H/Si0.5Ge0.5(100)-(2×1) with two H per dimer, one on each atom, Cl atom (bonded to Si of the surface) of reacted ClF3 (split into Cl (on Si) and 3 × F (on Si)), coverage 0.82 per nm²; r2SCAN on r2SCAN+rVV10 geometries (remark: one random arrangement of the alloy; other products may be lower); Bader atomic charge q(Cl) in the electronic ground state -0.74 e; Bader charge of Cl with the core hole (hole charge included) -0.01 e; Bader electron gain ΔN of the adsorbate in response to core ionization (overestimates the transferred charge) 0.28
lone Ga atom on a substrate-free pristine 1T-HfS2 single layer, where it lands; r2SCAN+rVV10 (remark: the spin state depends on the k-mesh); Hirshfeld spin population of Ga, N↑ − N↓ 0.00 μB; net spin moment 1 μB
substitutional Pt at the Nb site 4.1 Å below the Si-terminated NbSi2(10-12) surface; rev-vdW-DF2 (remark: this method missed its lab check on pure metals); E_sub (Pt replacing Nb, solid Pt and Nb as references) 1.48 eV
tetragonal MgRuSn4 (I4/mcm, #140), r2SCAN structure; r2SCAN + Boltzmann transport with a constant mean free path (remark: not checked against measurements); [ρ(B) − ρ(0)]/ρ(0) (orbital, B ⊥ J, mean of three axes, Bλ = 100 T nm) 5.0 %; [ρ(B) − ρ(0)]/ρ(0) (orbital, B ⊥ J, mean of three axes, Bλ = 1000 T nm) 130 %; ordinary (orbital) longitudinal magnetoresistance averaged over three axes at a field–mean-free-path product of 100 T nm 2.1 %; ordinary (orbital) longitudinal magnetoresistance averaged over three axes at a field–mean-free-path product of 1000 T nm 23 %